[r²SCAN] LiVN2 (#33): theoretical E_gap = 1.6 eV
[r²SCAN] MgPd6Ga (Cmmm) (remark: metallic, and in good metals electrons carry most of the heat): Pugh's ratio B/G = 3.55, longitudinal sound velocity = 4.58 km s⁻¹, shear wave velocity = 2.08 km s⁻¹, average speed of sound = 2.34 km s⁻¹, Debye temperature T_D = 283 K, minimal lattice thermal conductivity (k_min) = 0.80 W m-1 K-1
[r²SCAN+rVV10] Sr4La2Bi3O2 (#139): magnitude of the La quadrupole coupling constant = 85.6 MHz, highest La NQR frequency = 18.3 MHz, zz component of the O electric-field-gradient tensor in its principal axis system = -1.11 ×10²¹ V/m², oxygen electric field gradient (EFG) asymmetry parameter = 0.00, magnitude of the O quadrupole coupling constant = 0.689 MHz, highest O NQR frequency = 0.207 MHz
[HSE] P4N4Br8 (#86): theoretical E_gap = 4.4 eV
[r²SCAN] Y2HfO5 (#15): mean Bader effective charge Q_B of Y = 2.22 e, mean Bader effective charge Q_B of Hf = 2.71 e, mean Bader effective charge Q_B of O = -1.43 e
[r²SCAN] La6RuSn2 (P-62m): mean Bader effective charge Q_B of La = 0.99 e, mean Bader effective charge Q_B of Ru = -2.15 e, mean Bader effective charge Q_B of Sn = -1.90 e
[r²SCAN] Ba2Cu4USe6 (#14): hole effective density of states (Nv) at room temperature = 7e+19 per cm³, VB1–VB2 splitting in the spin channel of the VBM = 0.01 eV, absolute energy difference between the majority- and minority-spin VBMs = 0.34 eV
[r²SCAN] BaGaF6 (R-3m): μ_0M_s = 0.10 T, DOS spin polarization at E_F = -100 %
[r²SCAN] Sc5Sn2Sb (I4/mcm): avg. Bader vol. (Sc) = 14.6 Å³, avg. Bader vol. (Sn) = 35.2 Å³, avg. Bader vol. (Sb) = 41.1 Å³
[r²SCAN] LaCuAl (P-62m): shear modulus of elasticity = 24.6 GPa, Young's modulus (Y) = 65.2 GPa, Poisson ratio = 0.32, ρ = 5.94 g/cm3, bulk modulus B = 53.4 GPa, universal elastic anisotropy (A_U) = 3.5
[r²SCAN] V2MoCr (#123): per-atom electron population of the occupied V(3d) states = 3.9, centre of gravity of the occupied V 3d states with respect to the Fermi energy = -1.61 eV, per-atom electron population of the occupied Mo(4d) states = 5.4, centre of gravity of the occupied Mo 4d states with respect to the Fermi energy = -2.21 eV, per-atom electron population of the occupied Cr(3d) states = 5.2, centre of gravity of the occupied Cr 3d states with respect to the Fermi energy = -1.66 eV
[r²SCAN+U] Ba2CuMn(P2O7)2 (#1): Pugh's ratio B/G = 2.04, longitudinal sound velocity = 4.89 km s⁻¹, shear wave velocity = 2.66 km s⁻¹, average speed of sound = 2.97 km s⁻¹, Debye temperature T_D = 374 K, minimal lattice thermal conductivity (k_min) = 1.0 W m-1 K-1